Computed values

amorphous Ga2O3 (a-Ga2O3), Ga atom (neighbours O at 1.89, 1.90 and 1.93 Å; nearest metal Ga at 2.99 Å; 2.29 Å from the defect) with the most spin in its sphere at an O vacancy holding one H (charge 0; as H on metal; the missing O was bonded to 4 Ga; nearest metals Ga at 1.7 Å, Ga at 2.2 Å, Ga at 2.2 Å, Ga at 2.3 Å and Ga at 3.4 Å) / DFT-r2SCAN (remark: not checked against measurements; a learned potential made the glass; this method's Ga and In couplings were 30 to 70% too small in two measured radicals; the isotropic part lacks core polarization; this form is never the stable one in HSE06) / A_iso(⁶⁹Ga) 4874 MHz / smallest-magnitude principal value of the ⁶⁹Ga hyperfine tensor 4804 MHz / ⁶⁹Ga hyperfine tensor eigenvalue of second-largest magnitude 4806 MHz / principal ⁶⁹Ga hyperfine coupling constant of largest magnitude 5013 MHz
amorphous gallium-zinc oxide (2:1 Ga:Zn), Ga atom (neighbours O at 1.84, 1.86 and 1.87 Å; H at 1.60 Å; nearest metal Zn at 3.06 Å; 1.6 Å from the defect) at an O vacancy holding one H (charge 0; as H on metal; the missing O was bonded to 2 Ga and 1 Zn; nearest metals Ga at 1.8 Å, Ga at 2.0 Å, Zn at 2.4 Å, Ga at 3.6 Å and Ga at 3.6 Å) / LAK on r²SCAN geometries (remark: not checked against measurements; a learned potential made the glass; it may ionize in a larger cell; the isotropic part lacks core polarization; this form is never the stable one in HSE06) / A_iso(⁶⁹Ga) 724 MHz / smallest-magnitude principal value of the ⁶⁹Ga hyperfine tensor 702 MHz / ⁶⁹Ga hyperfine tensor eigenvalue of second-largest magnitude 702 MHz / principal ⁶⁹Ga hyperfine coupling constant of largest magnitude 767 MHz
low-density non-crystalline InGaZnO4 (mass density 4.75 g/cm³), metal with the most spin at an O vacancy holding one H (charge 0; with one electron trapped on metals) / HSE06 on r²SCAN geometries (remark: not checked against measurements; a learned potential made the glass; this method's Ga and In couplings were 30 to 70% too small in two measured radicals; the isotropic part lacks core polarization; such forms are almost never the stable ones; most sites may ionize in a larger cell) / mean isotropic ⁶⁹Ga hyperfine coupling constant over 5 sites where that is Ga 2637 MHz / lowest isotropic hyperfine constant a_iso for ⁶⁹Ga of 5 sites where that is Ga 1786 MHz / isotropic ⁶⁹Ga hyperfine coupling, highest of 5 sites where that is Ga 4413 MHz / variation (1σ) of the isotropic hyperfine coupling constant of the ⁶⁹Ga nucleus over 5 sites where that metal is Ga 1057 MHz
amorphous gallium-zinc oxide (5:1 Ga:Zn), Ga atom (neighbours O at 1.86, 1.87, 1.92 and 1.93 Å; H at 1.74 Å; nearest metal Ga at 2.89 Å; 1.74 Å from the defect) at an O vacancy holding one H (charge 0; as H on metal; the missing O was bonded to 2 Ga and 2 Zn; nearest metals Zn at 1.8 Å, Ga at 1.9 Å, Ga at 2.0 Å, Zn at 2.2 Å and Ga at 3.3 Å) / LAK on r²SCAN geometries (remark: not checked against measurements; a learned potential made the glass; it may ionize in a larger cell; the isotropic part lacks core polarization; this form is never the stable one in HSE06) / A_iso(⁶⁹Ga) 211 MHz / smallest-magnitude principal value of the ⁶⁹Ga hyperfine tensor 199 MHz / ⁶⁹Ga hyperfine tensor eigenvalue of second-largest magnitude 200 MHz / principal ⁶⁹Ga hyperfine coupling constant of largest magnitude 235 MHz
amorphous gallium-zinc oxide (1:5 Ga:Zn), Ga atom (neighbours O at 1.84, 1.89 and 1.91 Å; nearest metal Ga at 2.76 Å; 1.7 Å from the defect) with the most spin in its sphere at an O vacancy (charge +1; the missing O was bonded to 1 Ga and 3 Zn; nearest metals Ga at 1.7 Å, Zn at 2.0 Å, Zn at 2.6 Å, Zn at 2.8 Å and Ga at 3.2 Å) / HSE06 on r²SCAN geometries (remark: not checked against measurements; a learned potential made the glass; this method's Ga and In couplings were 30 to 70% too small in two measured radicals; the isotropic part lacks core polarization; this form is never the stable one in HSE06) / A_iso(⁶⁹Ga) 2091 MHz / smallest-magnitude principal value of the ⁶⁹Ga hyperfine tensor 2013 MHz / ⁶⁹Ga hyperfine tensor eigenvalue of second-largest magnitude 2014 MHz / principal ⁶⁹Ga hyperfine coupling constant of largest magnitude 2247 MHz